With r2SCAN meta-GGA, we obtain for an O atom (bonded to 1 In, 1 Ga and 1 Zn; 2.80 Å from the defect) at an O vacancy holding two H (charge +2; as one H on metal and a hydroxyl; the missing O was bonded to 2 Ga and 1 Zn; nearest metals Ga at 1.8 Å, Zn at 1.9 Å, Ga at 2.4 Å, In at 2.8 Å and Zn at 3.6 Å) in amorphous InGaZnO4 quenched at 270 K/ps (remark: not checked against measurements; a learned potential made the glass; includes a lasting rearrangement of the glass; without the cell's charged background, about 0.2 eV higher per unit of positive charge; with the core hole its sign may differ) a ΔE_B(O 1s, initial state) with respect to the pristine-film O average of 0.26 eV and a change in the atom's initial-state O 1s binding energy on introducing the defect of -0.10 eV.
With transition-state theory on ωB97M-V//r2SCAN+rVV10, we obtain for the reaction [C2H3O2]* + Hf(NO3)4 → NO3* + [C2H3O2]Hf(NO3)3 at a full inhibitor layer of acetic acid (bound by AcOH + OH* → C2H3O2* + H2O; 3.4 per nm²), less one molecule per cell, on amorphous SiO2 with 4.1 OH per 100 Å² of surface (in-plane cell area 1.45 nm², pressure of the gas 10 Pa) (remark: not checked against measurements; one patch of a glass that a learned potential made; the slab has a lower form; with estimated vibrations) a log10 of the forward rate constant from the adsorbed state (s⁻¹) at 250 °C of -6.5.